Simulation summary

formula	case	theory	remark	Ge 3d5/2 core ionization energy (vacuum-level reference, calibrated using one measured peak) [eV]	Ge 3d5/2 binding energy shift relative to the substrate peak [eV]	initial-state Ge 3d5/2 chemical shift referenced to the substrate signal [eV]	Ge 3d5/2 XPS shift due to final-state effects, measured from the substrate's own peak [eV]
OH/H-terminated Ge(100)-(2×1) (one of each per dimer, all OH on the same side of the dimer row)	surface Ge atom (bonded to O and 3 Ge; 1.7 Å below the surface's top heavy atom; one of 4 alike)	r2SCAN ΔSCF on r2SCAN+rVV10 geometries	a 3p hole stands in for the 3d one	34.35	0.51	0.25	0.26